DFT results

Intact adsorbed Cr(CO)6 on bare Mo(110) (coverage 0.89 per nm²) was studied in r²SCAN on r²SCAN+rVV10 geometries, where its electron work function (EWF) with adsorbate equals 5.00 eV.
Within PW6B95-D3(BJ)//ωB97X-D3(BJ), the reactant-complex minimum on the gas-phase potential energy surface for the protolysis ReF6 + (CH3)3CNH2 → Re((CH3)3CNH)F5 + HF (total electron spin 1/2) (remark: not checked against measurements; strong spin-orbit coupling is left out) is found to have a 298 K enthalpy referenced to the isolated reactants of -76.7 kJ mol⁻¹.
Within optB88-vdW//rev-vdW-DF2, W(CH3)(CH)* dissociation into W(CH3)* and CH* on W(110) (remark: the same calculation in rev-vdW-DF2 missed its lab check) is found to have an activation energy from the adsorbed reactant of 0.80 eV.
Within LAK on r²SCAN geometries, an O atom (bonded to 3 In; to 4 In without the defect; 3.27 Å from the defect) at interstitial H (charge -1; as a hydroxyl; nearest metals Zn at 2.3 Å, Zn at 2.5 Å, In at 2.8 Å, Zn at 3.3 Å and In at 3.3 Å) in amorphous InZnO_x (In/Zn = 1/1) (remark: such values missed their lab check; a learned potential made the glass; it may ionize in a larger cell; metals trap two of the electrons, and in HSE06 such forms are almost never as stable as charge +1) is found to have a ¹⁷O QCC (C_Q) of 4.15 MHz.
Within DD-PBE0 on r²SCAN geometries, amorphous SiOCN with 11% H and one added Zn atom (total charge 0, sample mean over the set of cells) (remark: not checked against measurements; the glass is a bond-switching model; a lower path may be missing; charge or spin leaves the guest in some cells; an electronic state is unsure) is found to have an E_m for migration 10 Å away from the lowest-energy site of 2.88 eV.
A top Cu atom (originally bonded to 3 Cl) carrying 1 OH (the surface has 1 Cl fewer) on CuCl surface with (110) orientation (periodic surface cell, 1.60 nm² in area) was studied in r²SCAN+rVV10 (remark: the whole slab distorted, so it may not be the real surface), where its Cu Bader charge equals 0.63 e, its sum of the Bader charges of the ligands equals -0.60 e, its outward relaxation of the Cu atom equals -0.38 Å, its d_min(Cu–surface) equals 2.14 Å and its remaining back-bond count of the Cu atom to the surface equals 2.
The band of the Si-H stretch of SiH bonded to three Si (one mode per cell) at the reacting site after the step N-H* + Hf(NEtMe)4 → N-Hf(NEtMe)3* + HNEtMe on Si(100)-2×1 saturated with one NH2 and one H per dimer (NH2 groups aligned on one side of the row) (computational cell 1.2 nm² in area) was studied in rev-vdW-DF2 (remark: not checked against measurements; the product may have lower forms), where its IR intensity per cell from the dynamic dipole normal to the surface equals 7.1 km/mol.
Within r²SCAN + T-matrix, interstitial boron in alpha-gallium nitride (charge state +1) (remark: not checked against measurements; the defect's scattering is probably a little low; a charged defect's resonance can depend on the cell's size) is found to have a ν_res, lowest resonant scattering frequency of phonons, sharp or broad, from phase shifts of 4.0 THz.
Within r²SCAN+rVV10, a short-circuited Ir(111)/Hf0.5Zr0.5O2(111)/Ir(111) capacitor with the film in the ferroelectric Pca2_1 phase (6 cation planes thick, ordered alloy, fcc Ir strained to fit the film, abrupt single-domain model, polarization counted from cubic fluorite, with 1 O added for each outermost cation at its top interface, polarized toward the top interface) (remark: not checked against measurements) is found to have an out-of-plane electric field E_film (negative if opposed to the polarization P) of 6.5 MV/cm.
A substitutional vanadium impurity at the silicon site neighboring interstitial hydrogen in 4H-silicon carbide (quasi-cubic Si site, spin moment 0 μB in charge state +2 and 1 μB in charge state +1) was studied in r2SCAN meta-GGA (remark: such values missed their lab check), where its Franck–Condon shift d_FC in charge state +2, from the geometry of charge state +1 equals 0.47 eV, its Huang–Rhys factor S for relaxation in charge state +2 from the geometry of charge state +1 equals 9.2, its effective harmonic phonon energy of the q = +2 potential energy curve in the +2/+1 configuration coordinate diagram equals 45 meV, its Franck–Condon shift d_FC in charge state +1, from the geometry of charge state +2 equals 0.41 eV, its Huang–Rhys factor S for relaxation in charge state +1 from the geometry of charge state +2 equals 9.2 and its effective harmonic phonon energy of the q = +1 potential energy curve in the +2/+1 configuration coordinate diagram equals 38 meV.
Within HSE06 on r²SCAN geometries, a Zn atom (neighbours O at 2.04, 2.06, 2.09, 2.16 and 2.19 Å; nearest metal Ga at 2.93 Å; 5.68 Å from the defect) at an O vacancy holding one H (charge 0; as H on metal; the missing O was bonded to 2 Ga and 1 Zn; nearest metals Ga at 1.8 Å, Ga at 2.0 Å, Zn at 2.4 Å, Ga at 3.6 Å and Ga at 3.6 Å) in amorphous GaZnO_x (Ga/Zn = 2/1) (remark: a learned potential made the glass; it may ionize in a larger cell; this form is never the stable one in HSE06) is found to have a local s spin magnetization inside the PAW sphere of 0.008 electrons, an atomic p spin population (PAW sphere) of 0.004 electrons and a d-projected spin population within the atomic PAW sphere of 0.001 electrons.
The reaction Cl* + H* → HCl(g) (recombinative desorption) at two bonded surface atoms (Al-Cl and Sb-H) on AlSb (110) surface, otherwise clean (slab model with a 1.61 nm² lateral cell) was studied in r²SCAN+rVV10 (remark: not checked against measurements), where its energy of reaction to the separated products equals 1.67 eV, its E_rxn, adsorbed final state, no desorption equals 1.30 eV and its E_des (product) equals 0.37 eV.
Within transition-state theory on PBEsol with r²SCAN+rVV10's prefactor, Zn adatom at a close-packed Cu(100) step (remark: the same calculation in r2SCAN+rVV10 missed its lab check on barriers; the prefactor is assumed, and may be tenfold off) is found to have an interlayer mass-transport rate per path, exchange mechanism, downward, at 25 °C of 130 s⁻¹, an interlayer mass-transport rate per path, exchange mechanism, downward, at 100 °C of 16000 s⁻¹, an interlayer mass-transport rate per path, exchange mechanism, downward, at 250 °C of 4.2e+06 s⁻¹ and an interlayer mass-transport rate per path, exchange mechanism, downward, at 400 °C of 9e+07 s⁻¹.
Within r²SCAN+rVV10, a gain peak (mostly the O-H stretch of hydrogen-bonded OH bonded to Hf and Si; the lower in wavenumber of 2 such) in the infrared difference spectrum (after less before, reacting groups only, field normal to the surface, 20 cm-1 line width) of the step O-H* + HfCl4 → O-HfCl3* + HCl on α-quartz SiO2(10-10) with 7.6 vicinal silanols per nm² (1.3 nm² cell) (remark: such values missed their lab check in r2SCAN+rVV10; the product may have lower forms) is found to have a harmonic frequency ω of 3365 cm⁻¹.
initially bare diamond(100), with symmetric dimers (2×1), after adsorbing 7.9 HF per nm² (1.01 nm² cell) was studied in r²SCAN+rVV10 (remark: r2SCAN+rVV10's magnetism here may be an artefact), where its mean net atomic charge (Bader) of added F with 1 C neighbours equals -0.68 e and its ⟨d(F–C)⟩ for added F bonded to 1 C equals 1.383 Å.
Within HSE06 + one-dimensional multiphonon theory, a substitutional calcium impurity at the hafnium site neighboring an oxygen monovacancy in monoclinic hafnium oxide (P21/c) (at the O site with 3 Hf neighbors (average distance 2.08 Å), spin moment 0 μB in the +2 charge state and 1 μB in the +1 charge state, with the +1 charge state in a metastable structure) (remark: one charge is never the lowest (negative U); from an extrapolated curve; other routes probably dominate; such values missed their lab check badly, and real capture can be far faster) is found to have a direct multiphonon electron capture cross-section at 300 K, charge state +2 of 4.2e-15 cm², a direct multiphonon electron capture cross-section at 150 K, charge state +2 of 3.6e-15 cm², a direct multiphonon electron capture cross-section at 450 K, charge state +2 of 5.4e-15 cm², an electron capture coefficient C_n at 300 K by direct multiphonon capture, initial charge state +2 of 3.9e-08 cm³/s and a thermal activation energy of σ_n near 300 K, electron capture at q = +2 of 0.01 eV.